First-principles data

DFT-r2SCAN gives Ge2Sb2Se5 (space group Cm) a volume per atom of 26.7 Å3/atom.

PET-MAD-S 1.6 (machine-learned potential) predicts that Li₄SrSe₂Br₂ (space group P4/mmm, #123) has an elastic modulus C44 of 8.81 GPa, a VRH Poisson's ratio of 0.293, a vL (polycrystal) of 3.646 km s⁻¹, an isotropic aggregate VS of 1.974 km s⁻¹ and a Debye temperature from elastic wave velocities of 222.2 K.

vdW-DF gives L12 Fe₃Al a net spin moment of 1.74 μB per atom. In the lab, Fe3Al (Fm-3m) shows a saturation moment per atom of 1.3 μB.

PW91 predicts that TaNbN₂ (space group Imm2, #44) (under biaxial strain of -3% in the (100) plane) has a density of states within about 0.2 eV of the Fermi energy of 0.073 states/eV per atom, a strain energy per atom of 47.52 meV/atom and an average in-plane normal stress (+ tensile, − compressive) of -23.85 GPa.

DFT-r2SCAN predicts that a 2D sheet of PdSeO₃ (both in-plane lattice constants changed by -1.5%) has an electron affinity χ of 4.03 eV.

GFN1-xTB (tight binding) gives a 2D sheet of Mo₂SSe₃ (both in-plane lattice constants changed by -0.75%) a strain energy per atom of 1.109 meV/atom and an average in-plane stress (tensile positive) of -0.748 N/m.

PBE+U predicts that Cs6FeGe2O8 (space group P-1) has a maximum spin magnetic moment on a single atom of 3.720 μ_B.

PET-OMAD-S (machine-learned potential) predicts that Sn2CSe6 (space group C222) has a volume per atom of 32.9 Å3/atom.